Calculated properties

At the DFT (r2SCAN) level, a Zn atom (neighbours O at 1.93, 2.01, 2.09 and 2.17 Å; nearest metal Zn at 2.92 Å; 2.03 Å from the defect) at an O vacancy (charge +2; the missing O was bonded to 1 In, 1 Ga and 2 Zn; nearest metals Zn at 2.0 Å, Zn at 2.3 Å, In at 2.6 Å, Ga at 2.9 Å and Ga at 3.2 Å) in amorphous InGaZnO_x (In/Ga/Zn molar ratio 5/1/3) (remark: such values missed their lab check; a learned potential made the glass; includes a lasting rearrangement of the glass) shows a ⁶⁷Zn NMR quadrupolar coupling parameter C_Q of 48.3 MHz and an EFG tensor asymmetry of 0.44.
At the ωB97X-D3(BJ) level, gaseous CuCp(PH3) (name: (cyclopentadienyl)(phosphine)copper) shows a center–ligand internuclear distance R(Cu–C) of 2.208 Å, a distance between Cu and P of 2.129 Å and an angle at Cu between the Cp ring center and P of 180 °.
According to scalar-relativistic Hartree-Fock, an isolated Li⁰–Na⁰ atom pair (lowest-lying state found, measured from the free-atom dissociation limit) (remark: not checked against measurements) has an interaction energy ΔE_int at 0.6 Å of 80.66 eV, an interaction energy ΔE_int at 0.7 Å of 48.96 eV, an interaction energy ΔE_int at 0.8 Å of 30.31 eV, an interaction energy ΔE_int at 0.9 Å of 19.37 eV, an interaction energy ΔE_int at 1 Å of 12.89 eV and an interaction energy ΔE_int at 1.1 Å of 8.999 eV.
At the DFT (r2SCAN) level, O-doped Σ3 (112)[1-10] symmetric tilt grain boundary in bcc Mo (solute coverage of one atom per 0.73 nm²) (remark: only its sign was checked against measurements) shows a Rice-Wang ΔW_sep per solute, most favorable free-surface site on either side of the fracture (< 0 embrittling) of -2.51 eV and a change in work of separation per area, solute in the most favourable surface site on either side of the fracture of -0.55 J m-2.
At the r2SCAN+rVV10 level, the reaction O-H* + Ru(C6H6)(chd) → O-Ru(chd)(C6H6·H)* (Ru(C6H6)(chd) = (benzene)(1,3-cyclohexadiene)ruthenium) on methylated amorphous SiO2 (a model of SiOCH), with 2.8 Si-CH3 and 1.4 OH per nm² (1.45 nm² cell) (remark: this method missed its lab check on barriers; a higher saddle may lie on the way; a lower path may exist; one patch of a glass that a learned potential made; the slab may have a lower form) shows an Ea from the adsorbed state of 1.56 eV and a saddle-point energy relative to the isolated reactants of 0.74 eV.
According to transition-state theory on ωB97M-V//PBE0-D3(BJ), the gas-phase reaction WCl4 + H2 → WHCl3 + HCl (remark: not checked against measurements; oxidative addition wasn't searched) has a log10 of the reaction frequency per molecule (s⁻¹) in 100 Pa of co-reactant at 200 °C of -8.6, a log10 of the reaction frequency per molecule (s⁻¹) in 100 Pa of co-reactant at 300 °C of -6.2 and a log10 of the reaction frequency per molecule (s⁻¹) in 100 Pa of co-reactant at 400 °C of -4.5.
At the r2SCAN+rVV10 level, Pt(MeCp)Me3 adsorbed on hydroxylated anatase TiO2(001), with 4.7 terminal OH per nm² (molecular adsorption, coverage 0.78 nm⁻²) (remark: the real surface's reconstruction is left out) shows a substrate deformation energy E_def,sub of 0.09 eV, a distortion energy of the adsorbate, E_dist,ads of 0.07 eV, an interaction energy between the deformed adsorbate and the deformed surface of -0.92 eV and a nonlocal vdW term of the adsorption energy of -0.43 eV.
According to PBEsol on r2SCAN+rVV10 geometries, a periodic (100) heterostructure of rutile-structured TiO2 and GeO2 (P2/m phase, 7/1 stacking of cation planes, no applied stress, in the undistorted rutile frame) (remark: not checked against measurements) has an average Born effective charge of O along the a axis of -2.93 e, an average Born effective charge of O along the b axis of -2.95 e and a mean cc component of the Born effective charge tensor of O of -3.63 e.
According to r2SCAN ΔSCF on HSE06 geometries, the mean line of the regular O atoms inside the β-Ga2O3 in a stack of amorphous-SiO2/β-Ga2O3(-201) stack (remark: one small model of the interface) has a core-level O 1s binding energy (from the valence band maximum of β-Ga2O3, calibrated to one measured line) of 528.67 eV.
At the ωB97M-V//PBE0-D3(BJ) level, the gas-phase reaction WOBr4 + H2 → W(O)HBr3 + HBr (remark: not checked against measurements) shows a ΔH_rxn at 298 K of 49.0 kJ/mol, a reaction Gibbs free energy at 298 K and 1 bar of 36 kJ/mol, a reaction Gibbs free energy at 500 K and 1 bar of 28 kJ/mol and a reaction Gibbs free energy at 700 K and 1 bar of 21 kJ/mol.
At the PBEsol on r2SCAN+rVV10 geometries level, Ruddlesden-Popper Sr5Ti4O13 ((001) film at +1% biaxial strain, space group Cmc21, the ideal Ruddlesden-Popper cell's axes a ≤ b) (remark: this method missed its lab check; its symmetry isn't settled) shows a high-frequency dielectric constant along a of 5.73, a high-frequency relative permittivity ε∞ in the b direction of 5.73 and a high-frequency dielectric constant along c of 5.66.
At the LAK level, NbGa3 [I4/mmm, tetragonal] (at the r2SCAN equilibrium geometry) shows a Sharvin conductance per unit area through the (001) plane of 0.141 ×10¹⁵ S/m², a Sharvin conductance per unit area through the (100) plane of 0.120 ×10¹⁵ S/m², a Sharvin conductance per unit area through the (110) plane of 0.119 ×10¹⁵ S/m², a Sharvin conductance per unit area through the (101) plane of 0.128 ×10¹⁵ S/m² and a Sharvin conductance per unit area through the (111) plane of 0.124 ×10¹⁵ S/m².